Computed values

Formula & Symmetry & System & Theory & Volume [Å³ per atom] \\
\hline
orthorhombic YWO4 & Cmmm & -3% equibiaxial strain in (001) & PET-OMAD-S (machine-learned potential) & 12 \\
rhombohedral InGa5ScSb7 & R3m & - & revPBE0+SOC & 31 \\
monoclinic Ag2SiSe3 & C2/c & - & HSE06 & 25 \\
orthorhombic ordered LaCo2Sb1.5As0.5 & Amm2 & - & PBEsol & 19 \\
orthorhombic AlBNP & Pmm2 & -2% equibiaxial strain in (010) & PBEsol & 11 \\
tetragonal K5AgO2Te & P4/mmm & - & PBEsol & 29 \\
θ-MnN & - & -3% strain applied along the [110] axis & r2SCAN & 9 \\
trigonal ordered Hf0.75Ti0.25Se1.25Te0.75 & P3m1 & P = 4 GPa & rVV10 & 25 \\